Simulation summary

Compound & Space group & System & Theory & Result \\
\hline
Cs2GeClBr3 & Immm & -3% biaxial strain in the (001) plane, other dimensions held & hybrid DFT (HSE06) & computed electronic band gap 1.64 eV \\
Mg$_4$Ag$_3$Ge & R$\bar{3}$m & - & PET-MAD-S 1.6 (machine-learned potential) & volume 18.0 A^3/atom \\
NaCuMnSe$_2$ & Cm & - & SevenNet-0 (machine-learned potential) & volume 21.4 A^3/atom \\
FeCo$_4$In$_5$ & P4/mmm & - & SevenNet-l3i5 (machine-learned potential) & volume 15.5 A^3/atom \\